First-principles data

CuAuSe (I41/a) by r²SCAN+rVV10 -> volume per atom 37 A^3/atom
SrLa2GeO6 (Cmcm, #63), no spin by r²SCAN+U -> volume per atom 16 A^3/atom
CoHf2O5 (Cc, #9) by r²SCAN+U -> volume per atom 12 A^3/atom
W3O5 (Pnnm, #58) by r²SCAN -> volume per atom 12 A^3/atom
Ni7Mn8O24 (P-3, #147) by HSE -> volume per atom 9 A^3/atom
Sc6FeTe2 (P-62m, #189) by r²SCAN -> volume per atom 22 A^3/atom
BeMnSiO4(OH) (P21/c) by r²SCAN -> volume per atom 9 A^3/atom
InMoO3 (C2/m, #12) by r²SCAN+rVV10 -> volume per atom 16 A^3/atom
Hf6AlP2 (Ibam, #72) by r²SCAN+rVV10 -> volume per atom 18 A^3/atom
GaB (C2/m, #12) by r²SCAN -> volume per atom 14 A^3/atom
Sc3TiMnP5 (R-3m) by r²SCAN+rVV10 -> volume per atom 17 A^3/atom
Ta2MnIr3GaGe2 (P3m1, #156) by r²SCAN -> volume per atom 18 A^3/atom